DFT results

1. interstitial H near the interface of Al2O3 on 4H-SiC(0001), 2.0 Å into the amorphous Al2O3 from interface 1, the Si face, (0001), of 4H-SiC against Al2O3, bonded to 1 O at charge +1, bonded to 2 Al at charge -1, Fermi level at the VBM of 4H-SiC, against H2 molecules: r2SCAN (remark: one site in one model; not checked against measurements) formation energy of the defect with charge q = +1 -0.81 eV, formation energy of the defect with charge q = -1 2.94 eV
2. diamond-cubic Ge in Fd-3m, B on Ge's site next to interstitial H, at the measured lattice, charge 0, atom: B with 1 H at 1.31 Å and 3 Ge at 2.12 to 2.13 Å, part of the defect: PBEsol ΔSCF on r2SCAN geometries (remark: such values missed their lab check, which had only other elements; one k-point can split like atoms by about 0.3 eV; less sure, as charge may have moved towards the hole) B 1s BE shift referenced to the boron-on-germanium defect with charge -1 0.25 eV
3. gaseous Ta(OEt)⁺, quartet, cation of: ethoxotantalum: B2GP-PLYP-D3(BJ)//ωB97X-D3(BJ) (remark: the doublet is spin-contaminated, so the true gap may differ much; a ground state's spin is unsure) relative electronic energy of the doublet state (quartet = 0) 0.10 eV
4. W_6 cluster on monolayer MoTe2, lowest total energy among the structures sampled, no cluster-surface reaction: rev-vdW-DF2 (remark: the same calculation in r2SCAN+rVV10 missed its lab check; rests on an intact structure that is metastable against reacting with the surface) energy per atom relative to the bulk metal 3.16 eV, per-atom atomisation energy of the adsorbed cluster into gas-phase atoms, leaving the clean slab 5.57 eV, binding energy relative to separate adsorbed clusters of 4 and 2 atoms (positive if bound) 6.08 eV, binding energy relative to separate adsorbed clusters of 3 and 3 atoms (positive if bound) 6.71 eV
5. gaseous TaCl4(NMe2), name: tetrachloro(dimethylamido)tantalum: ωB97M-V without VV10//ωB97X-D3(BJ) (remark: not checked against measurements) static isotropic electronic polarizability α_iso 20.3 Å³
6. MoH(EtCp) adsorbed on Mo(110): rev-vdW-DF2 net Bader charge of the adsorbate -1.52 e, work function change upon adsorption at one adsorbate per 1.12 nm² -0.99 eV, highest harmonic vibrational frequency of the adsorbate 3022 cm^-1
7. zinc- and silicon-codoped wurtzite GaN, with 16.7% and 16.7% of cation sites occupied, respectively, single-domain, fully relaxed Ga32Zn8Si8N48 supercell, one special quasi-random structure: r2SCAN+rVV10 (remark: not checked against measurements) piezoelectric coefficient e33 0.74 C m⁻², piezoelectric coefficient e31 -0.42 C m⁻², piezoelectric coefficient e15 -0.30 C m⁻², e31,f -0.61 C m⁻²
8. the reaction NHN* → N2* + H* on Ru(0001): r2SCAN+rVV10//rev-vdW-DF2 (remark: not checked against measurements) reaction energy at infinite separation of the adsorbed species -0.80 eV
9. gas-phase dissociation ZnMe(hfac)⁻ → ZnMe + hfac⁻, hfac: hexafluoroacetylacetonato: ωB97M-V//ωB97X-D3(BJ) (remark: not checked against measurements) dissociation energy D_0 2.23 eV
10. cubic Y2O3 in Ia-3, B_O: DD-RSH-CAM (remark: an unsure finite-size correction) emission FWHM at 300 K for hole capture in charge state +4 0.70 eV
11. amorphous SrTiO3, reaction Ti-O + H2O → Ti-OH + H-O of one molecule with one Ti-O bond, at one 1.87 Å bond picked as typical, with the attacked Ti bonded to 4 O, and the leaving O to 2 Ti and 2 Sr at angles of 89°, 91° and 136° to the bond, before the molecule comes: r2SCAN+rVV10 (remark: a learned potential made the glass) net charge on the attacked Ti by Bader partitioning 2.14 e, Bader charge on the leaving O atom -1.27 e
12. one F atom replacing one O atom in amorphous In-Ga-Zn oxide (In:Ga:Zn atomic ratio 4:2:3), O site, original bond lengths Ga–O 1.88 Å, Zn–O 2.05 and 2.06 Å, In–O 2.41 Å, EF at the CBM, referenced to ½F2 and ½O2: DD-PBE0 (remark: a learned potential made the glass; not checked against measurements; one site in one model) formation energy at charge +1 -0.06 eV, formation energy at charge -1 0.43 eV
13. amorphous multicomponent oxide with In, Ga and Zn cations in a mole ratio of 10:1:1, O atom (bonded to 4 In at 2.09 to 2.46 Å), defect-free, melt-quenched sample 1: LAK on r2SCAN geometries (remark: such values missed their lab check; a learned potential made the glass; the sign means little, as η is near 1) nuclear quadrupole coupling constant C_Q of ¹⁷O 2.08 MHz
14. β-Si3N4(0001) at a coverage of 6.0 F nm⁻² plus 6.0 NH nm⁻², reaction Si* + F* + HCl(g) → SiCl* + HF(g) at a top Si atom (originally bonded to 3 N and 1 F), surface unit cell of 1.50 nm²: r2SCAN+rVV10 (remark: not checked against measurements) reaction energy ΔE for taking up the ligand 0.66 eV
15. cyclopentadienyl complex [AlCp(N(CH3)2)2] on the (Al,Ni)-terminated NiAl(110) facet: r2SCAN+rVV10//rev-vdW-DF2 (remark: the same calculation in rev-vdW-DF2 missed its lab check on binding energies) harmonic Gibbs free energy of adsorption at 10 Pa and 200 °C -0.99 eV, harmonic Gibbs free energy of adsorption at 10 Pa and 300 °C -0.64 eV, harmonic Gibbs free energy of adsorption at 10 Pa and 400 °C -0.31 eV
16. a 4-atom Au cluster on bare TiC(100), lowest form found, unreacted with the surface: RPBE (remark: the same calculation in r2SCAN+rVV10 missed its lab check) energy per atom to break the cluster up completely into isolated adatoms on the surface 0.54 eV, energy cost of splitting off one atom as an isolated adatom 0.32 eV, energy per atom relative to the bulk metal 0.39 eV, per-atom atomisation energy of the adsorbed cluster into gas-phase atoms, leaving the clean slab 2.07 eV, binding energy relative to separate adsorbed clusters of 2 and 2 atoms (positive if bound) 0.38 eV